{"compound": "amorphous HfO₂ with 6.7 OH groups/nm²", "system": "Cl atom (bonded to Hf of the surface) of reacted GeCl4 (split into Cl3Ge (on O) and Cl (on Hf)), adsorbed at an areal density of 0.84/nm²", "method": "HSE06 ΔSCF on r2SCAN+rVV10 geometries", "remark": "not checked against measurements; one small patch, and a learned potential made the glass; other products may be lower", "Cl 2p3/2 XPS chemical shift referenced to the Cl atom bonded to Ge in the free GeCl₄ molecule [eV]": -3.73}